The (10-12) face of hexagonal N3SnTi4 in P63/mmc was studied in DFT (r2SCAN), where its work function equals 3.30 eV.
The (1 0 2) face of orthorhombic HfIrZn in Pnma was studied in DFT (r2SCAN), where its work function equals 3.71 eV.
The (111) surface of MnGaAl2 in I4/mmm was studied in DFT (r2SCAN), where its work function equals 4.24 eV.
The (1 0 4) face of tetragonal PdSc4Zn3 in P4/mmm was studied in DFT (r2SCAN), where its work function equals 3.83 eV.
The (2 0 1) face of tetragonal Ge2Ir2La in P4/nmm was studied in DFT (r2SCAN), where its work function equals 3.61 eV.
The (1 0 0) face of tetragonal Lu4Se3Si in I4/mmm was studied in DFT (r2SCAN), where its work function equals 2.87 eV.
The (0 0 1) face of tetragonal BW was studied in DFT (r2SCAN), where its work function equals 4.56 eV.
Within r2SCAN+rVV10, the (1 1 0) face of orthorhombic Ga2SbSc5 in Cmcm is found to have a work function of 4.47 eV.